Simulation summary

Ag2HfF6 (P-62m) | r2SCAN (remark: signs depend on the cell's orientation) | second-harmonic generation coefficient d11 -1.38 pm/V
LaSiBO₅ (P3₁) | r2SCAN (remark: signs depend on the cell's orientation) | second-harmonic generation coefficient d11 0.74 pm/V | second-harmonic generation coefficient d33 -0.64 pm/V | second-harmonic generation coefficient d31 0.35 pm/V | second-harmonic generation coefficient d22 0.30 pm/V
SrTeSe₂ (Pm) | r2SCAN (remark: signs depend on the cell's orientation) | second-harmonic generation coefficient d33 -533 pm/V | second-harmonic generation coefficient d32 -475 pm/V | second-harmonic generation coefficient d11 -61.5 pm/V | second-harmonic generation coefficient d13 58.3 pm/V | second-harmonic generation coefficient d31 25.3 pm/V | second-harmonic generation coefficient d12 -1.08 pm/V
cadmium beryllium selenide (CdBeSe₂) (Pna2₁) | r2SCAN (remark: signs depend on the cell's orientation) | second-harmonic generation coefficient d33 -19.7 pm/V | second-harmonic generation coefficient d32 9.74 pm/V | second-harmonic generation coefficient d31 5.43 pm/V
Sr3Lu4O9 (R3) | r2SCAN (remark: signs depend on the cell's orientation) | second-harmonic generation coefficient d11 -1.96 pm/V | second-harmonic generation coefficient d33 0.57 pm/V | second-harmonic generation coefficient d22 -0.29 pm/V | second-harmonic generation coefficient d31 0.14 pm/V
delta-GaSe (P63mc) | r2SCAN (remark: signs depend on the cell's orientation) | second-harmonic generation coefficient d33 -0.80 pm/V | second-harmonic generation coefficient d31 -0.66 pm/V
CsIO3 (R3m) | r2SCAN (remark: signs depend on the cell's orientation) | second-harmonic generation coefficient d31 4.57 pm/V | second-harmonic generation coefficient d33 4.42 pm/V | second-harmonic generation coefficient d22 -2.99 pm/V
silver magnesium vanadium oxide (AgMgVO₄) (I4̄) | r2SCAN (remark: signs depend on the cell's orientation) | second-harmonic generation coefficient d31 5.85 pm/V | second-harmonic generation coefficient d14 -4.12 pm/V
sodium tin selenide (Na₄SnSe₄) (P4̄2₁c) | r2SCAN (remark: signs depend on the cell's orientation) | second-harmonic generation coefficient d14 11.2 pm/V
Al₂CS (P4̄m2) | r2SCAN (remark: signs depend on the cell's orientation) | second-harmonic generation coefficient d31 7.53 pm/V
cadmium zinc telluride (CdZn₃Te₄) (P4̄3m) | r2SCAN (remark: signs depend on the cell's orientation) | second-harmonic generation coefficient d14 57.0 pm/V
CaLaMgTaO₆ (Pc) | r2SCAN (remark: signs depend on the cell's orientation) | second-harmonic generation coefficient d32 2.32 pm/V | second-harmonic generation coefficient d31 -1.83 pm/V | second-harmonic generation coefficient d33 0.79 pm/V | second-harmonic generation coefficient d12 -0.69 pm/V | second-harmonic generation coefficient d11 0.68 pm/V | second-harmonic generation coefficient d13 -0.58 pm/V